Simulation summary

HSE06 on r2SCAN geometries predicts that Cr interstitial at the perfect screw dislocation in Si [#227] (Burgers vector 1/2⟨110⟩, line along ⟨110⟩, core structure: glide set, reconstructed with a double period, one defect per 15.4 Å of line) (remark: the same calculation in r2SCAN missed its lab check; the clean core has a lower form, which was corrected for) has an Eb to the dislocation (q = +1, Eb > 0 attractive) of 0.78 eV.
r2SCAN meta-GGA predicts that oxygen replacing carbon at the silicon-core 30° Shockley partial basal dislocation in SiC [#186] (4H polytype, Burgers vector 1/3⟨1-100⟩, line along ⟨11-20⟩, glide plane (0001), core structure: glide set, with its core atoms paired along the line, one defect per 12.3 Å of line) (remark: this method missed its lab check in Si) has a segregation energy from the bulk (charge state +2) to the dislocation core (charge state +1), Fermi level at mid-gap, sign chosen so that positive means attraction of 0.63 eV, an Eb to the dislocation (q = +2, Eb > 0 attractive) of 0.49 eV, an Eb to the dislocation (q = +1, Eb > 0 attractive) of 1.03 eV and an Eb to the dislocation (q = 0, Eb > 0 attractive) of 1.71 eV.